{"compound": "low-density a-InGaZnO4 (ρ = 5.24 g/cm³)", "system": "Zn atom (bonded to 4 O; 1.81 Å from the defect) at an O vacancy (charge +2; the missing O was bonded to 2 Ga and 2 Zn; nearest metals Zn at 1.8 Å, Zn at 2.5 Å, Ga at 2.5 Å, Ga at 2.6 Å and Zn at 3.5 Å)", "method": "r2SCAN meta-GGA", "remark": "such values missed their lab check; a learned potential made the glass; includes a lasting rearrangement of the glass", "⁶⁷Zn quadrupolar coupling constant C_Q [MHz]": 23.1, "EFG asymmetry parameter η": 0.08}
{"compound": "amorphous In-Zn-O with In:Zn = 1:5", "system": "Zn atom (bonded to 4 O at 1.93 to 2.10 Å), defect-free, melt-quenched sample 1", "method": "r2SCAN meta-GGA", "remark": "such values missed their lab check; a learned potential made the glass; the sign means little, as η is near 1", "⁶⁷Zn quadrupolar coupling constant C_Q [MHz]": -20.4, "EFG asymmetry parameter η": 1}